Simulation summary

With HSE, we obtain for Zn₃STe₂ (I2₁2₁2₁, no. 24) a mean atomic volume of 23.3 Å³/atom. Calculations on Mg3Y3ZnSi2 (P-62m) with LDA yield a mean atomic volume of 20.3 Å³/atom. Calculations on the strontium tin iodide Sr₂SnI₆ (R3̄m, no. 166) (at 3 gigapascals) with r2SCAN+D3(BJ) yield a mean atomic volume of 38.2 Å³/atom. Calculations on Sc₅In₄Tl intermetallic (P4/mmm, no. 123) with r²SCAN yield a mean atomic volume of 22.5 Å³/atom.